DFT results

We ran HSE06+D3 on AlGa3Te3Se [Cm] (+0.5% biaxial strain in the (001) plane) and found that its cell volume per atom is 30 Å³ per atom. When trigonal Sr₃HfFeRuO₉ [P3m1, #156] is calculated with GGA-PBEsol, the DOS within ~0.4 eV of E_F is 0.281 states/eV per atom, the electron spin polarization in an energy window around E_F is -35.58 % and the maximum site-projected spin moment is 1.410 μ_B. When Ti5Mo4Ir [P4/mmm] is calculated with PET-OMAD-S (machine-learned potential), the E_f is -0.3 eV atom⁻¹. When tetragonal Co₂PdGeSi₂ [P4/mmm, #123] (at 12 GPa) is calculated with r²SCAN, the DOS within ~0.2 eV of E_F is 0.356 states/eV per atom, the electron spin polarization in an energy window around E_F is -12.19 % and the maximum site-projected spin moment is 0.708 μ_B. We ran MS-PBEl on tetragonal Ba₂TaGeO₆ [P4/mmm, #123] and found that its cell volume per atom is 14 Å³ per atom. When rhombohedral Pb₃ZnS₃Se [R3m, #160] is calculated with r²SCAN (remark: doubtful: it includes the strain energy of another functional's geometry), the E_f is -0.6 eV atom⁻¹. When orthorhombic RuCo₄Ni [Amm2, #38] is calculated with SevenNet-l3i5 (machine-learned potential), the cell volume per atom is 11 Å³ per atom. When trigonal KFeAlH₆ [P312, #149] is calculated with MACE-MPA-0 (machine-learned potential) (remark: without LO-TO splitting), the highest Γ-point phonon frequency is 1777 cm-1. We ran GGA-PBEsol on tetragonal La₃AuN₃ [P4/mmm, #123] (under uniaxial strain of +1.5% in the [100] direction) and found that its DOS within ~0.2 eV of E_F is 0.266 states/eV per atom, its elastic strain energy is 1.921 meV atom⁻¹ and its longitudinal stress in uniaxial tension (+) or compression (−) is 2.305 GPa. When rhombohedral Nb₄WSe₁₀ [R3m, #160] (-3% (0001) biaxial strain) is calculated with rVV10, the calculated bandgap energy is 0.0 eV. When rhombohedral ZnAl₂SnO₆ [R3, #146] is calculated with GGA-PBEsol, the m_e* is 0.32 mₑ. When rhombohedral Au₃InSnBi [R3, #146] is calculated with r²SCAN, the unit cell dimension a is 6.584 Å, the c is 11.21 Å, the ρ_calc is 12.24 g/cm³ and the average distance from each atom to its closest neighbor is 2.868 Å. We ran SevenNet-l3i5 (machine-learned potential) on tetragonal BaYbCu₂Se₂F₂ [P4mm, #99] and found that its cell volume per atom is 19 Å³ per atom. We ran HSE on a sheet of SnInBiTe4 (remark: doubtful: it includes the strain energy of another functional's geometry) and found that its E_f is -0.3 eV atom⁻¹. We ran PET-OMat-S+D3(BJ) (machine-learned potential) on chalcopyrite-type zinc silicon phosphide (-0.8% (001) biaxial strain) and found that its cell volume per atom is 18 Å³ per atom. We ran RPA@r2SCAN on hexagonal Cu₃Al [P6₃/mmc, #194] and found that its E_f is -0.2 eV atom⁻¹. Measurements on Cu3Al (phase not stated) find a formation enthalpy of -16.8 kcal/mol, or -0.182 eV/atom (298 K). When orthorhombic LiCuS [Cmcm, #63] is calculated with BLYP, the m_e* is 0.20 mₑ. We ran rVV10 on monoclinic C₁₀H₈I₂N₂Pt [C2/c, #15] (at 2 GPa) and found that its lowest zone-center optical phonon frequency (negative if imaginary) is 19.07 cm-1. When trigonal Ag₇Cu₂Sn₃ [P3m1, #156] is calculated with PBEsol+D3(BJ), the calculated bandgap energy is 0.0 eV. When Au5Ag4Sb [P3m1] (at 16 GPa) is calculated with HSE, the cell volume per atom is 18 Å³ per atom. When N [P63/mmc] is calculated with MN15-L, the m_e* is 1.78 mₑ. When V2Al [Fmmm] is calculated with AM05, the cell volume per atom is 14 Å³ per atom. When monoclinic ordered Zr₀.₅Ti₀.₅MnCo [Pc, #7] is calculated with GGA-PBEsol, the E_f is -0.3 eV atom⁻¹. We ran GGA-PBEsol on FePt4Pd [P4/mmm] (spins up-up-down) (remark: doubtful) and found that its magnetic moment per atom is 0.2 μB/atom. We ran r2SCAN+D3(BJ) on trigonal arsenic selenide (As₂Se₃) [P3̄m1, #164] and found that its incompressibility is 40 GPa. Experimentally, As2Se3 (amorphous) has a bulk modulus of 14 GPa (adiabatic). We ran optB88-vdW on monoclinic ordered W₀.₇₅Mo₀.₂₅SeTe [Cm, #8] (remark: doubtful: it includes the strain energy of another functional's geometry) and found that its E_f is -0.3 eV atom⁻¹. We ran r²SCAN on VIr4Fe3 [I4/mmm] (remark: not the ground state; doubtful) and found that its E_f is -0.2 eV atom⁻¹. We ran PBEsol+DMFT on monoclinic RuInO₄ [P2₁/c, #14] and found that its largest long-lived d-shell local moment in the paramagnetic state is 2.285 μ_B and its maximum equal-time d-shell moment is 2.626 μ_B. We ran vdW-DF-C09 on tetragonal K₂BaIrO₄ [I4̄m2, #119] and found that its magnetic moment per atom is 0.0 μB/atom. We ran r²SCAN on monoclinic ordered KTa₀.₅Nb₀.₅O₃ [Cm, #8] and found that its static dielectric constant ε_0 is 74. Experimentally, KTa0.5Nb0.5O3 (alloy) has a static permittivity of 290 (at 12.5 GHz, 350 nm film on R-plane sapphire, resonant cavity). We ran HSE on tetragonal UCd [P4/mmm, #123] (remark: doubtful: it relaxed to a cell whose proportions differ from the given one's by over 8%) and found that its DOS within ~0.2 eV of E_F is 0.544 states/eV per atom, its electron spin polarization in an energy window around E_F is 7.66 % and its maximum site-projected spin moment is 2.594 μ_B. We ran AM05 on tetragonal Ag₅PO₄Te [P4/nmm, #129] and found that its calculated bandgap energy is 0.4 eV.